Calculated properties

Compound & Theory & Remark & Surface exchange rate per path for the adatom at 25 °C [s⁻¹] & Surface exchange rate per path for the adatom at 100 °C [s⁻¹] & Surface exchange rate per path for the adatom at 250 °C [s⁻¹] & Surface exchange rate per path for the adatom at 400 °C [s⁻¹] \\
\hline
one W adatom on the Cu(110) surface biaxially compressed by 1.5% & transition-state theory on RPBE with r2SCAN+rVV10's prefactor & not checked against measurements; the adatom is metastable, as it's lower once it enters or rearranges the surface; the adatom is partly embedded, or the surface buckles under it; the prefactor is assumed, and may be tenfold off; only a scale, as the barrier is under 3 kT & 2.8e+12 & 3.3e+12 & 3.9e+12 & 4.3e+12 \\